DFT results

When an O atom (bonded to 2 Ga and 1 Zn at 1.84 to 2.00 Å) in amorphous In-Ga-Zn oxide (In:Ga:Zn = 2:1:3) (defect-free, quenched sample 6) is calculated with LAK on r²SCAN geometries (remark: such values missed their lab check; a learned potential made the glass), the quadrupole coupling C_Q of ¹⁷O is 3.80 MHz.
When an O atom (bonded to 1 In and 2 Ga; 3.18 Å from the defect) at an O vacancy (charge 0; the missing O was bonded to 3 Ga; nearest metals Ga at 1.5 Å, Ga at 1.6 Å, Ga at 2.4 Å, In at 3.4 Å and Ga at 3.4 Å) in amorphous indium-gallium oxide (1:1 In:Ga) is calculated with LAK on r²SCAN geometries (remark: such values missed their lab check; a learned potential made the glass), the quadrupole coupling C_Q of ¹⁷O is 3.77 MHz.
When an O atom (bonded to 1 In and 2 Ga; 3.01 Å from the defect) at an O vacancy (charge +2; the missing O was bonded to 3 Ga; nearest metals Ga at 2.1 Å, Ga at 2.4 Å, Ga at 2.5 Å, In at 3.2 Å and Ga at 3.3 Å) in amorphous indium-gallium oxide (1:2 In:Ga) is calculated with HSE06 on r²SCAN geometries (remark: such values missed their lab check; a learned potential made the glass), the quadrupole coupling C_Q of ¹⁷O is 4.61 MHz.
When an O atom (bonded to 1 In and 2 Zn; 2.68 Å from the defect) at an O vacancy (charge +2; the missing O was bonded to 4 In; nearest metals In at 1.7 Å, In at 2.5 Å, In at 2.7 Å, In at 2.7 Å and Zn at 3.5 Å) in amorphous indium-zinc oxide (1:1 In:Zn) is calculated with LAK on r²SCAN geometries (remark: such values missed their lab check; a learned potential made the glass; the structure isn't a minimum in HSE06), the quadrupole coupling C_Q of ¹⁷O is 1.62 MHz.
We ran LAK on r²SCAN geometries on an O atom (bonded to 3 Ga at 1.86 to 1.94 Å) in amorphous phase of In-Ga-Zn-O with 2:3:1 cation stoichiometry (defect-free quenched configuration #4) (remark: such values missed their lab check; a learned potential made the glass) and found that its quadrupole coupling C_Q of ¹⁷O is 5.89 MHz.
We ran r²SCAN with semicore states on an O atom (bonded to 1 Ga and 3 Zn at 1.84 to 2.28 Å) in amorphous gallium-zinc oxide (1:2 Ga:Zn) (defect-free quenched configuration #3) (remark: such values missed their lab check; a learned potential made the glass) and found that its quadrupole coupling C_Q of ¹⁷O is 2.43 MHz.
When an O atom (bonded to 2 Ga and 2 Zn; 3.82 Å from the defect) at interstitial H (charge -1; as a hydroxyl; nearest metals Zn at 2.2 Å, Zn at 2.5 Å, Ga at 2.7 Å, Ga at 2.8 Å and Ga at 3.0 Å) in amorphous gallium-zinc oxide (1:1 Ga:Zn) is calculated with r2SCAN (remark: such values missed their lab check; a learned potential made the glass; metals trap two of the electrons), the quadrupole coupling C_Q of ¹⁷O is 3.44 MHz and the field-gradient asymmetry η is 0.61.
When an O atom (bonded to 3 In and 1 Zn; 3.72 Å from the defect) at an O vacancy with one H 2.8 Å away (charge -1; as H on metal; the missing O was bonded to 3 In; the metals nearest to the vacant site are In at 1.5 Å, In at 1.9 Å, In at 2.3 Å, In at 2.8 Å and In at 3.4 Å) in amorphous indium-zinc oxide (5:1 In:Zn) is calculated with r2SCAN (remark: such values missed their lab check; a learned potential made the glass; metals trap two of the electrons, and in HSE06 such forms are almost never as stable as charge +1), the quadrupole coupling C_Q of ¹⁷O is -2.19 MHz and the field-gradient asymmetry η is 0.56.
When an O atom (neighbours Ga at 1.84 Å (which has 4 O), Ga at 1.90 Å (5 O), In at 2.11 Å (5 O); 2.9 Å from the defect) at an O vacancy (charge +2; the missing O was bonded to 2 Ga and 1 Zn; nearest metals Ga at 1.9 Å, Zn at 2.6 Å, Ga at 2.6 Å, Ga at 3.3 Å and Zn at 3.4 Å) in amorphous phase of In-Ga-Zn-O with 1:3:2 cation stoichiometry is calculated with LAK on r²SCAN geometries (remark: such values missed their lab check; a learned potential made the glass), the quadrupole coupling C_Q of ¹⁷O is 6.64 MHz and the field-gradient asymmetry η is 0.14.
We ran r2SCAN on an O atom (bonded to 3 Ga; 3.99 Å from the defect) at an O vacancy holding one H (charge +1; as H on metal; the missing O was bonded to 3 Ga; nearest metals Ga at 1.7 Å, Ga at 1.9 Å, Ga at 2.3 Å, Ga at 3.0 Å and Ga at 3.7 Å) in am-Ga2O3 (remark: such values missed their lab check; a learned potential made the glass) and found that its quadrupole coupling C_Q of ¹⁷O is 4.13 MHz and its field-gradient asymmetry η is 0.44.
We ran HSE06 on r²SCAN geometries on an O atom (bonded to 4 Zn; 3.18 Å from the defect) at an O vacancy with one H 2.7 Å away (charge -1; as H on metal; the missing O was bonded to 4 Zn; the metals nearest to the vacant site are Zn at 1.6 Å, Zn at 1.7 Å, Zn at 1.7 Å, Zn at 2.8 Å and Zn at 3.1 Å) in amorphous indium-zinc oxide (1:5 In:Zn) (remark: such values missed their lab check; a learned potential made the glass; metals trap two of the electrons, and in HSE06 such forms are almost never as stable as charge +1) and found that its quadrupole coupling C_Q of ¹⁷O is 3.48 MHz.
When an O atom (bonded to 2 In and 1 Zn; 2.89 Å from the defect) at an O vacancy with one H 2.7 Å away (charge -1; as H on metal; the missing O was bonded to 1 In, 1 Ga and 1 Zn; the metals nearest to the vacant site are Ga at 1.6 Å, Zn at 1.7 Å, In at 2.3 Å, Zn at 3.2 Å and Zn at 3.7 Å) in amorphous phase of In-Ga-Zn-O with 5:1:6 cation stoichiometry is calculated with HSE06 on r²SCAN geometries (remark: such values missed their lab check; a learned potential made the glass; it may ionize in a larger cell; metals trap two of the electrons, and in HSE06 such forms are almost never as stable as charge +1), the quadrupole coupling C_Q of ¹⁷O is 5.11 MHz.
When an O atom (bonded to 3 Ga; 2.89 Å from the defect) at an O vacancy holding one H (charge +1; as H on metal; the missing O was bonded to 1 In and 2 Ga; nearest metals Ga at 2.1 Å, In at 2.5 Å, Ga at 2.6 Å, Ga at 3.2 Å and Ga at 3.4 Å) in amorphous phase of In-Ga-Zn-O with 1:4:1 cation stoichiometry is calculated with HSE06 on r²SCAN geometries (remark: such values missed their lab check; a learned potential made the glass), the quadrupole coupling C_Q of ¹⁷O is 5.09 MHz.
When an O atom (bonded to 1 Ga and 2 Zn; 3.76 Å from the defect) at an O vacancy holding one H (charge +1; as H on metal; the missing O was bonded to 1 Ga and 3 Zn; nearest metals Zn at 1.9 Å, Ga at 2.0 Å, Zn at 2.0 Å, Zn at 2.4 Å and Zn at 3.1 Å) in amorphous gallium-zinc oxide (1:5 Ga:Zn) is calculated with r2SCAN (remark: such values missed their lab check; a learned potential made the glass), the quadrupole coupling C_Q of ¹⁷O is 5.26 MHz and the field-gradient asymmetry η is 0.39.
When an O atom (bonded to 3 In; 3.88 Å from the defect) at an O vacancy holding one H (charge +1; as H on metal; the missing O was bonded to 4 In; nearest metals In at 2.1 Å, In at 2.1 Å, In at 2.4 Å, In at 2.5 Å and Ga at 3.4 Å) in amorphous In-Ga oxide (In:Ga = 2:1) is calculated with HSE06 on r²SCAN geometries (remark: such values missed their lab check; a learned potential made the glass), the quadrupole coupling C_Q of ¹⁷O is 4.60 MHz.
When an O atom (bonded to 3 Ga at 1.85 to 2.00 Å) in amorphous indium-gallium oxide (1:5 In:Ga) (defect-free quenched configuration #6) is calculated with LAK on r²SCAN geometries (remark: such values missed their lab check; a learned potential made the glass), the quadrupole coupling C_Q of ¹⁷O is 5.31 MHz.
When an O atom (bonded to 1 Ga and 2 Zn; 2.85 Å from the defect) at an O vacancy (charge +2; the missing O was bonded to 2 In, 1 Ga and 1 Zn; nearest metals In at 2.0 Å, Ga at 2.1 Å, In at 2.6 Å, Zn at 2.8 Å and Zn at 3.2 Å) in amorphous In-Ga-Zn oxide (In:Ga:Zn = 3:1:2) is calculated with HSE06 on r²SCAN geometries (remark: such values missed their lab check; a learned potential made the glass; includes a lasting rearrangement of the glass), the quadrupole coupling C_Q of ¹⁷O is 4.39 MHz.
When an O atom (neighbours Ga at 1.83 Å (which has 4 O), Ga at 1.94 Å (5 O), Ga at 1.95 Å (4 O); 2.88 Å from the defect) at interstitial H (charge -1; as H on metal; nearest metals Ga at 1.6 Å, Zn at 2.5 Å, Zn at 3.0 Å, Zn at 3.1 Å and Zn at 3.2 Å) in amorphous gallium-zinc oxide (2:1 Ga:Zn) is calculated with HSE06 on r²SCAN geometries (remark: such values missed their lab check; a learned potential made the glass; usually not the lowest form at this charge), the quadrupole coupling C_Q of ¹⁷O is 3.91 MHz and the field-gradient asymmetry η is 0.77.
We ran r2SCAN on an O atom (bonded to 3 Ga; to 4 Ga without the defect; 2.87 Å from the defect) at an O vacancy holding one H (charge +1; as H on metal; the missing O was bonded to 3 Ga and 1 Zn; nearest metals Ga at 1.7 Å, Ga at 2.1 Å, Ga at 2.3 Å, Zn at 2.8 Å and Ga at 3.5 Å) in amorphous Ga-Zn oxide (Ga:Zn = 5:1) (remark: such values missed their lab check; a learned potential made the glass) and found that its quadrupole coupling C_Q of ¹⁷O is -3.50 MHz and its field-gradient asymmetry η is 0.76.
We ran r2SCAN on an O atom (bonded to 3 In; 3.40 Å from the defect) at an O vacancy with one H 3.3 Å away (charge -1; as H on metal; the missing O was bonded to 3 In; the metals nearest to the vacant site are In at 1.4 Å, In at 1.9 Å, In at 2.3 Å, In at 3.1 Å and In at 3.8 Å) in am-In2O3 (remark: such values missed their lab check; a learned potential made the glass; metals trap two of the electrons, and in HSE06 such forms are almost never as stable as charge +1) and found that its quadrupole coupling C_Q of ¹⁷O is 5.53 MHz and its field-gradient asymmetry η is 0.29.
We ran LAK on r²SCAN geometries on an O atom (bonded to 3 In; to 3 In and 1 Ga without the defect; 2.95 Å from the defect) at an O vacancy holding one H (charge +1; as H on metal; the missing O was bonded to 4 In; nearest metals In at 2.2 Å, In at 2.4 Å, In at 2.6 Å, In at 2.7 Å and Ga at 2.9 Å) in amorphous indium-gallium oxide (3:1 In:Ga) (remark: such values missed their lab check; a learned potential made the glass) and found that its quadrupole coupling C_Q of ¹⁷O is -2.87 MHz.
When an O atom (bonded to 1 In, 1 Ga and 2 Zn; 3.99 Å from the defect) at interstitial H (charge -1; as H on metal; nearest metals Zn at 1.6 Å, Ga at 1.8 Å, Zn at 2.9 Å, Ga at 3.0 Å and Ga at 3.3 Å) in amorphous phase of In-Ga-Zn-O with 1:1:2 cation stoichiometry is calculated with HSE06 on r²SCAN geometries (remark: such values missed their lab check; a learned potential made the glass; usually not the lowest form at this charge; includes a lasting rearrangement of the glass), the quadrupole coupling C_Q of ¹⁷O is 3.23 MHz.
When an O atom (bonded to 2 In, 1 Ga and 1 Zn; 3.53 Å from the defect) at two interstitial H from a split H2 (charge 0; as one H on metal and a hydroxyl; the metals nearest to either H are Zn at 1.9 Å, In at 1.9 Å, Ga at 2.4 Å, In at 2.5 Å and Zn at 3.2 Å) in a-InGaZnO4 (low density, 4.75 g/cc) is calculated with r2SCAN (remark: such values missed their lab check; a learned potential made the glass), the quadrupole coupling C_Q of ¹⁷O is 1.85 MHz and the field-gradient asymmetry η is 0.23.
When an O atom (bonded to 3 In and 1 Ga; to 2 In and 1 Ga without the defect; 3.44 Å from the defect) at interstitial H (charge +1; as a hydroxyl; nearest metals Ga at 2.7 Å, In at 2.7 Å, In at 2.8 Å, In at 2.9 Å and In at 3.0 Å) in amorphous phase of In-Ga-Zn-O with 4:1:1 cation stoichiometry is calculated with HSE06 on r²SCAN geometries (remark: such values missed their lab check; a learned potential made the glass; includes a lasting rearrangement of the glass), the quadrupole coupling C_Q of ¹⁷O is -2.30 MHz.
We ran HSE06 on r²SCAN geometries on an O atom (bonded to 2 In and 1 Zn; 3.87 Å from the defect) at an O vacancy (charge +2; the missing O was bonded to 3 In and 1 Zn; nearest metals In at 2.0 Å, Zn at 2.4 Å, In at 2.5 Å, In at 2.6 Å and Zn at 3.2 Å) in amorphous indium-zinc oxide (2:1 In:Zn) (remark: such values missed their lab check; a learned potential made the glass) and found that its quadrupole coupling C_Q of ¹⁷O is 5.23 MHz.
We ran LAK on r²SCAN geometries on an O atom (bonded to 2 In, 1 Ga and 1 Zn; 3.35 Å from the defect) at an O vacancy with one H 3.5 Å away (charge -1; as H on metal; the missing O was bonded to 2 In and 1 Zn; the metals nearest to the vacant site are In at 1.6 Å, Zn at 1.7 Å, Zn at 1.8 Å, In at 3.6 Å and Zn at 4.0 Å) in amorphous phase of In-Ga-Zn-O with 2:1:2 cation stoichiometry (remark: such values missed their lab check; a learned potential made the glass; metals trap two of the electrons, and in HSE06 such forms are almost never as stable as charge +1) and found that its quadrupole coupling C_Q of ¹⁷O is 2.19 MHz.
When an O atom (bonded to 2 In and 2 Zn; 3.24 Å from the defect) at an O vacancy holding two H (charge 0; as two H on metals; the missing O was bonded to 2 In and 2 Zn; nearest metals Zn at 1.9 Å, In at 2.4 Å, Zn at 2.6 Å, In at 2.8 Å and Zn at 3.0 Å) in amorphous indium-zinc oxide (1:2 In:Zn) is calculated with LAK on r²SCAN geometries (remark: such values missed their lab check; a learned potential made the glass), the quadrupole coupling C_Q of ¹⁷O is 1.86 MHz.
When an O atom (bonded to 2 In and 2 Zn; 3.97 Å from the defect) at interstitial H (charge +1; as a hydroxyl; nearest metals Zn at 2.6 Å, In at 2.6 Å, In at 2.7 Å, In at 2.7 Å and In at 2.8 Å) in amorphous phase of In-Ga-Zn-O with 5:1:3 cation stoichiometry is calculated with LAK on r²SCAN geometries (remark: such values missed their lab check; a learned potential made the glass), the quadrupole coupling C_Q of ¹⁷O is 2.49 MHz.
We ran r²SCAN with semicore states on an O atom (bonded to 2 In and 1 Ga at 1.99 to 2.08 Å) in amorphous phase of In-Ga-Zn-O with 10:1:1 cation stoichiometry (defect-free quenched configuration #7) (remark: such values missed their lab check; a learned potential made the glass) and found that its quadrupole coupling C_Q of ¹⁷O is 2.92 MHz.
When an O atom (bonded to 2 Ga and 1 Zn at 1.84 to 1.96 Å) in amorphous In-Ga-Zn oxide (In:Ga:Zn = 1:1:4) (defect-free, quenched sample 5) is calculated with r²SCAN with semicore states (remark: such values missed their lab check; a learned potential made the glass), the quadrupole coupling C_Q of ¹⁷O is 4.65 MHz.
When an O atom (bonded to 2 In and 1 Ga at 1.82 to 2.17 Å) in amorphous In-Ga-Zn oxide (In:Ga:Zn = 3:2:1) (defect-free, quenched sample 4) is calculated with r²SCAN with semicore states (remark: such values missed their lab check; a learned potential made the glass), the quadrupole coupling C_Q of ¹⁷O is 3.28 MHz.
We ran LAK on r²SCAN geometries on an O atom (bonded to 4 In at 2.12 to 2.26 Å) in amorphous In-Ga-Zn oxide (In:Ga:Zn = 3:1:1) (defect-free, quenched sample 7) (remark: such values missed their lab check; a learned potential made the glass) and found that its quadrupole coupling C_Q of ¹⁷O is 2.58 MHz.